Calculated properties

α-cristobalite SiO2(101) with a single-silanol density of 4.9 nm⁻², band of the O-H stretch of weakly hydrogen-bonded OH bonded to Al and Si (one mode per cell) at the reacting site before the step Al-O-H* + Hf(NMe2)4 → Al-O-Hf(NMe2)3* + HNMe2 (earlier: AlMe3 monomer binds at O-H and loses Me as CH4, then H2O replaces the grafted group's Me with OH, releasing CH4 (twice)), cell area 1.6 nm² | r2SCAN+rVV10 | mean length of the stretching bonds 0.976 Å | Cartesian force constant between the bond's two atoms (along the bond) 43.8 eV/Å² | hydrogen-bond length from H to O 2.33 Å
baddeleyite-type HfO2, Mg-C pair (Mg(Hf)–C(O)), charge +1, spin 1/2, on the O site with 3 Hf at a mean 2.08 Å, about C1 symmetry, nucleus: O with 1 C at 1.41 Å, 2 Hf at 2.22 to 2.42 Å and 1 Mg at 2.34 Å, 1.41 Å from the atom with the most spin | PBEsol on HSE06 geometries | isotropic ¹⁷O hyperfine coupling a -11.2 MHz | axial ¹⁷O hyperfine coupling b (A∥ = a + 2b) -20.0 MHz | quadrupole coupling eQVzz/h of ¹⁷O -7.24 MHz | net spin on the atom (in its Voronoi cell) 0.119 electrons